* TiN(001)/m-HfO2(010)/TiN(001) stack, O vacancy (4.3 Å into the monoclinic HfO2(010) from the electrode's outer plane; nearest its centre are Hf at 2.1 Å, Hf at 2.1 Å and O at 2.4 Å) in a stack: PBEsol on r2SCAN geometries (remark: atoms' shifts narrowly missed their lab check; one small model of the interface; the stack has a lower, rebuilt form; includes a wider rearrangement of the stack) initial-state Hf 4f BE shift due to the defect for the atom with the lower of 2 distinct values 2.1 Å from its center 0.05 eV, defect-induced Hf 4f BE shift without final-state effects (one atom 2.1 Å from the defect center, higher signed value of the 2 site types there) 0.11 eV, defect-induced O 1s BE shift in the initial-state approximation (one atom, 2.4 Å from the defect center) 0.14 eV, defect-induced Hf 4f BE shift in the initial-state approximation (one atom, 2.7 Å from the defect center) -0.10 eV, initial-state contribution to the defect-induced O 1s binding-energy shift ΔEB, averaged over 2 atoms at a distance of 2.8 Å from the defect center 0.08 eV, defect-induced O 1s BE shift in the initial-state approximation (one atom, 2.9 Å from the defect center) -0.15 eV